At the MACE-MPA-0 (machine-learned potential) level, Al2CaMgPt2 (P-3m1) shows a min. optical phonon freq. at Γ (imag. as negative) of 62.70 cm^-1.
According to DFT (r2SCAN), Co3Ni2Ru2 (Cm) (remark: doubtful) has a min. optical phonon freq. at Γ (imag. as negative) of 130.6 cm^-1.
According to PBEsol+D3(BJ), Ge3Zr (Cmcm) has a min. optical phonon freq. at Γ (imag. as negative) of 46.05 cm^-1.
According to DFT (PBEsol), Ag2SrTe2 (P-3m1) has a min. optical phonon freq. at Γ (imag. as negative) of 31.43 cm^-1.